DFT results

Within ωB97M-V//ωB97X-D3(BJ), the NH2⁺ + InH + 2e⁻ fragmentation channel of gas-phase InH(NH2) under electron impact (remark: not checked against measurements) is found to have a thermochemical threshold E_th(0 K) of 12.76 eV.
Within PBEsol ΔSCF on r²SCAN+rVV10 geometries, a surface Ta atom (bonded to H and 10 Ta, and to S of the adsorbate; 0.1 Å above the adsorbate-free surface's top heavy atom) beside reacted EtSH (split into C2H5S (on Ta) and H (on Ta)) on clean Ta(110) surface (surface coverage 0.81 nm⁻²) (remark: its lab check passed, but had no case like this; other products may be lower) is found to have a Ta 4f7/2 BE (vs. E_F, one-point calibration to experiment) of 22.18 eV and a ΔE_B(Ta 4f7/2) relative to the substrate line of 0.61 eV.